Computed values

HSE06 ΔSCF on r²SCAN+rVV10 geometries run on bare (-111) surface of monoclinic HfO2, surface Hf atom (bonded to 6 O, and to 2 F of the adsorbate; 0.8 Å below the adsorbate-free surface's top heavy atom) beside the adsorbed product of the step WF5* → WF4* + F* (earlier: WF6 dissociates at its bond to F), surface coverage 0.76 nm⁻² (remark: its lab check passed, but had no case like this; the product may have lower forms; less sure for a transition metal in a compound) finished: XPS chemical shift of Hf 4f7/2 from the substrate component = 0.52 eV